Computed values

Hf on Ga's site with added H near the interface of amorphous Al2O3 on amorphous InGaZnO4, 3.8 Å into the amorphous InGaZnO4 from interface 1 by r2SCAN (remark: one site in one model; one charge is only metastable; the glass itself may hold the carrier; includes a wider rearrangement of the stack; the same calculation in HSE06 missed its lab check) → thermodynamic charge-state transition energy (+2/0) measured from the valence band top of amorphous InGaZnO4 2.40 eV